DFT results

When Se_{Si} in Si (charge +1, spin 1/2, about Td symmetry, nucleus: Si with 3 Si at 2.34 Å and 1 Se at 2.53 Å, with the most spin, mean of 4 alike) is calculated with PBEsol on HSE06 geometries (remark: the isotropic part lacks core polarization), the A_iso(²⁹Si) is -16.1 MHz and the ²⁹Si anisotropic hyperfine parameter b (with A∥ = a + 2b) is -10.5 MHz. We ran r2SCAN on HSE06 geometries on Pt_{Si} in beta-Si₃N₄ (charge -1, spin 1/2, about C1 symmetry, nucleus: Si with 4 N at 1.66 to 1.74 Å, 3.11 Å from the atom with the most spin) (remark: the isotropic part lacks core polarization) and found that its A_iso(²⁹Si) is -6.23 MHz and its ²⁹Si anisotropic hyperfine parameter b (with A∥ = a + 2b) is -0.95 MHz. We ran DD-PBE0 on HSE06 geometries on P on Si's site next to interstitial O in 4H-SiC (P63mc) (4H polytype, charge 0, spin 1/2, on the hexagonal site of Si, about Cs symmetry, nucleus: Si with 4 C at 1.84 to 1.88 Å, 2.75 Å from the atom with the most spin) (remark: this charge is never the stable one; the isotropic part lacks core polarization) and found that its A_iso(²⁹Si) is -17.8 MHz and its ²⁹Si anisotropic hyperfine parameter b (with A∥ = a + 2b) is -0.59 MHz.